Task: estimate the r2SCAN+rVV10 result for the reaction W-O + H2S → W-SH + H-O of one molecule with one W-O bond in amorphous WO3 (at one 1.7 Å bond picked for a low product, with the attacked W bonded to 4 O, and the leaving O to 1 W, in the product) (remark: a learned potential made the glass; its cells are open ones, with large voids; the attacked bond doesn't fully break).
Answer: interatomic distance from the attacked W center to the leaving-group O 1.78 Å, separation between the W under attack and the incoming molecule's S 2.33 Å, S–H distance (S from the molecule, H the transferred atom) 3.43 Å and internuclear distance r from the migrating H to the leaving-group O 1.07 Å